{"compound": "2H-tungsten diselenide", "system": "P–Re complex (P(Se)–Re(W)), 2H polytype, at the measured lattice, charge 0, Cs symmetry, local vibrational mode: the 2nd highest of 3", "method": "HSE06", "harmonic wavenumber [cm-1]": 342}
{"compound": "HfZrO4", "space_group": "Pc", "system": "Mg on Hf's site next to Ta on Hf's site, polar orthorhombic phase, Hf and Zr in alternate (001) planes, charge 0, spin 1/2, about C1 symmetry, nucleus: Ta with 7 O at 1.87 to 2.26 Å, part of the defect, 3.76 Å from the atom with the most spin", "method": "r2SCAN on HSE06 geometries", "net spin on the atom (in its Voronoi cell) [electrons]": 0.000}
{"compound": "monoclinic zirconia", "space_group": "No. 14", "system": "Zr-site Co (Co(Zr)), charge +1, spin 2, about C1 symmetry", "method": "r2SCAN on HSE06 geometries", "remark": "a lower, rearranged state exists; the ground state is unsure", "net spin on all the Co atoms [electrons]": 2.38, "net spin on all the O atoms [electrons]": 1.63, "net spin on all the Zr atoms [electrons]": -0.01}
{"compound": "4H-silicon carbide", "space_group": "No. 186", "system": "Cl–Mg complex (Cl(C)–Mg(Si)), 4H polytype, charge 0, spin 1/2, on the hexagonal site of C and the quasi-cubic site of Si, about C1 symmetry, nucleus: C with 4 Si at 1.85 to 1.90 Å, 4.36 Å from the atom with the most spin", "method": "PBEsol on HSE06 geometries", "isotropic ¹³C hyperfine coupling a [MHz]": 29.8, "axial ¹³C hyperfine coupling b (A∥ = a + 2b) [MHz]": 0.91, "net spin on the atom (in its Voronoi cell) [electrons]": 0.013}
{"compound": "amorphous In-Ga-Zn-O (In:Ga:Zn = 1:4:1)", "system": "Ga atom (bonded to 5 O; 3.47 Å from the defect) at interstitial H (charge -1; as a hydroxyl; nearest metals Zn at 2.3 Å, Ga at 2.3 Å, In at 2.5 Å, Ga at 2.8 Å and Ga at 3.0 Å)", "method": "r2SCAN", "remark": "not checked against measurements; a learned potential made the glass; metals trap two of the electrons, and in HSE06 such forms are almost never as stable as charge +1; without the cell's charged background, about 0.2 eV higher per unit of positive charge; with the core hole its sign may differ", "initial-state Ga 1s binding-energy shift (relative to its element's mean in the defect-free film) [eV]": -0.39, "initial-state Ga 1s binding-energy shift (relative to the same atom without the defect) [eV]": -0.07}
{"compound": "diamond-cubic germanium", "system": "Al–S complex (Al(Ge)–S(Ge)), in its lowest form at each charge", "method": "r2SCAN", "relaxation volume (charge 0) [Å³]": 5.4, "slope of the formation energy with tensile biaxial strain in the (001) plane (charge 0) [meV/%]": -32, "slope of the formation energy with tensile strain under uniaxial stress along [110] (charge 0, minimum over orientations) [meV/%]": -37, "slope of the formation energy with tensile strain under uniaxial stress along [110] (charge 0, maximum over orientations) [meV/%]": 6}
{"compound": "α-quartz silica", "system": "Zr–Cu complex (Zr(Si)–Cu(i)), charge +2, spin 1/2, about C1 symmetry, nucleus: O with 1 Si at 1.66 Å, 1 Cu at 1.88 Å and 1 Zr at 2.06 Å, 1.88 Å from the atom with the most spin", "method": "HSE06", "net p spin on the atom (in its PAW sphere) [electrons]": 0.056}
{"compound": "elementary step AlCl3* → AlCl2* + Cl* on RuAl(100) (Al termination) with acac pre-adsorbed at 2.5 per nm²", "system": "1.61 nm² cell, acac: acetylacetonate", "method": "rev-vdW-DF2", "remark": "this method missed its lab check on clean surfaces' barriers; the saddle has no imaginary mode on a rigid slab", "activation barrier from the adsorbed reactant [eV]": 0.77}
{"compound": "Ir(CH2CHCH2)3 adsorbed on the Ir(211) surface precovered with 7.7 × 10^14 NH/cm²", "system": "1.82 nm² cell", "method": "RPBE//rev-vdW-DF2", "remark": "a rough estimate, and no saddle", "energy to press the molecule through the layer, relative to the gas [eV]": 2.45}
{"compound": "Al2O3 on 4H-SiC(0001)", "system": "C dangling bond (backed by three Si) with added F (charge 0; 0.4 Å into the 4H-SiC from the interface at the C face (000-1) of 4H-SiC; nearest its centre are C at 0.7 Å, F at 0.7 Å and Si at 2.1 Å) in a stack", "method": "PBEsol on HSE06 geometries", "remark": "atoms' shifts narrowly missed their lab check; one small model of the interface; includes a wider rearrangement of the stack", "initial-state C 1s binding-energy shift caused by the defect (one atom 0.7 Å from the defect's centre) [eV]": 2.14, "initial-state Si 2p binding-energy shift caused by the defect (one atom 2.1 Å from the defect's centre) [eV]": 0.09, "initial-state Si 2p binding-energy shift caused by the defect (one atom 2.2 Å from the defect's centre) [eV]": 0.16, "initial-state Si 2p binding-energy shift caused by the defect (one atom 2.3 Å from the defect's centre) [eV]": 0.25, "initial-state Al 2p binding-energy shift caused by the defect (one atom 2.5 Å from the defect's centre) [eV]": 0.26, "initial-state O 1s binding-energy shift caused by the defect (one atom 2.8 Å from the defect's centre) [eV]": -0.12}
{"compound": "Si2H6* + F* → SiH3SiH2* + HF* on Si-terminated Mo3Si(110) with a F precoverage of 14.8 per nm²", "system": "1.35 nm² cell", "method": "RPBE//rev-vdW-DF2", "remark": "the surface itself rearranges; the layer rearranges into a lower form than its reference; it may split as it lands; the layer has a lower arrangement that the search missed; the barrier may be too high, as the path starts above the reactants' lowest state; the layer rearranges into a higher form than its reference, and a lower one may exist; may include a further rebuilding of the surface", "activation barrier from the separately adsorbed reactants [eV]": 2.85}
{"compound": "Ag interstitial in a-Ni50Zr50", "system": "relaxed from the largest voids, mean over sites", "method": "r2SCAN", "remark": "a learned potential made the glass", "Bader charge of Ag (at rest) [e]": -0.91, "Bader volume of Ag (at rest) [Å³]": 20.9, "magnetic moment of Ag (at rest) [μB]": 0, "distance from Ag to its nearest atom (at rest) [Å]": 2.57}
{"compound": "InGaAs2 (indium gallium arsenide)", "system": "recoiling Ga atom, CuAu-ordered zinc blende structure, bonded to 4 As, 144-atom cell at 0 K, kicked along [0.33 -1 -0.5], 25° from pointing at a bonded neighbour, on a line that passes 1.0 Å from the As atom 2.3 Å ahead, one trajectory after a recoil of 11.9 eV", "method": "r2SCAN molecular dynamics", "potential energy over the perfect crystal's (at 654.13 fs) [eV]": 6.56, "potential energy over the perfect crystal's (at 976.63 fs) [eV]": 5.47}
{"compound": "reaction Al(CH3CH(CH2)CH3)(hfac)* → Al(CH3CH(CH2)CH3)* + hfac* on Al/Cu-terminated θ-CuAl2(101)", "system": "hfac: hexafluoroacetylacetonate", "method": "optB88-vdW//rev-vdW-DF2", "remark": "the same calculation in rev-vdW-DF2 missed its lab check; the saddle has no imaginary mode on a rigid slab", "activation barrier from the adsorbed reactant [eV]": 1.39}
{"compound": "AlN(10-10) surface with each top-layer Al capped by one OH and each top-layer N by one H", "system": "band of the bend of NH bonded to three Al (the higher in wavenumber of 2 such; one mode per cell) at the reacting site after the step O-H* + HfCl4 → O-HfCl3* + HCl, 0.9 nm² cell", "method": "PBEsol", "remark": "the product may have lower forms", "harmonic wavenumber [cm-1]": 1009}
{"compound": "zinc-blende GaP", "space_group": "F-43m", "system": "Mg on Ga's site next to O on P's site, charge -1, spin 1/2, about Cs symmetry", "method": "r2SCAN on HSE06 geometries", "net spin on all the Ga atoms [electrons]": 0.56, "net spin on all the Mg atoms [electrons]": 0.03, "net spin on all the O atoms [electrons]": 0.10, "net spin on all the P atoms [electrons]": 0.31}
{"compound": "Hf2Si2O5N2 (amorphous)", "system": "reaction Si-O + H2 → Si-H + H-O of one molecule with one Si-O bond, at one 1.61 Å bond picked for a low transition state, with the attacked Si bonded to 3 O and 1 N, and the leaving O to 1 Si and 1 Hf at an angle of 97° to the bond", "method": "PBE0-D3(BJ) on r2SCAN+rVV10 geometries", "remark": "a learned potential made the glass; the attacked bond doesn't fully break; a higher saddle may lie on the way", "calculated gap of the cell at Γ (at the transition state) [eV]": 4.84}
{"compound": "hexagonal lanthanum oxide", "system": "Ge–O complex (Ge(La)–O(i)), charge 0, spin 1/2, about C1 symmetry, nucleus: La with 8 O at 2.39 to 2.82 Å, 2.82 Å from the atom with the most spin, mean of 2 alike", "method": "HSE06", "remark": "this charge is never the stable one", "net spin on the atom (in its Voronoi cell) [electrons]": -0.007, "net p spin on the atom (in its PAW sphere) [electrons]": -0.001, "net d spin on the atom (in its PAW sphere) [electrons]": -0.003, "net f spin on the atom (in its PAW sphere) [electrons]": -0.001}
{"compound": "As at the Σ11 (332)[1-10] symmetric tilt grain boundary in bcc Mo", "system": "substituting for Mo 0.7 Å from the boundary plane, one solute atom per 0.93 nm²", "method": "r2SCAN", "remark": "this method missed its lab check", "segregation energy from a substitutional site in bulk Mo (negative if bound) [eV]": -0.98}
{"compound": "m-hafnium oxide", "system": "La–Si complex (La(Hf)–Si(Hf)), charge 0, spin 1/2, about C1 symmetry, nucleus: Hf with 7 O at 2.01 to 2.27 Å, 2.14 Å from the atom with the most spin", "method": "PBEsol on HSE06 geometries", "remark": "a lower, rearranged state exists", "net spin on the atom (in its Voronoi cell) [electrons]": -0.010}
{"compound": "α-gallium nitride", "system": "In–vacancy complex (In(Ga)–V(N)), charge 0, spin 1/2, about Cs symmetry, nucleus: In with 3 N at 2.15 to 2.20 Å, part of the defect, 2.86 Å from the atom with the most spin", "method": "DD-PBE0 on HSE06 geometries", "remark": "the isotropic part lacks core polarization", "isotropic ¹¹⁵In hyperfine coupling a [MHz]": 101, "axial ¹¹⁵In hyperfine coupling b (A∥ = a + 2b) [MHz]": 40.4}
{"compound": "bimolecular gas-phase exchange MoF5 + TiCl4 → MoClF4 + TiCl3F", "method": "ωB97X-D3(BJ)", "reaction entropy at 298 K and 1 bar [J/(mol K)]": 5.4, "zero-point contribution to the reaction enthalpy [kJ/mol]": 1.3}
{"compound": "isolated graphene monolayer", "system": "one impact of a neutral 25 eV Ar atom, incident along the normal, aimed at a point 0.1 Å from the middle of the widest gap between the top atoms, on a line that passes 1.32 Å from C at the top and 1.36 Å from C at the top, slab at 0 K, at the moment of the greatest force on the projectile", "method": "RPBE on r2SCAN geometries", "remark": "not checked against measurements; one trajectory, not a mean", "potential energy (relative to the slab at rest and the projectile far away) [eV]": 14.92}
{"compound": "tantalum disilicide", "space_group": "No. 180", "system": "vacancy-mediated Pd diffusion, on Ta's site, paired with a vacancy of Ta", "method": "PBEsol on r2SCAN geometries", "remark": "not checked against measurements; an upper bound; activation energies built on it missed their lab check", "migration barrier (in all three dimensions) [eV]": 5.41, "top of the highest hop in which the guest moves (above the lowest guest-vacancy pair) [eV]": 4.72}